1. La2IrSi in No. 109: r2SCAN average volume per atom 25 Å³ per atom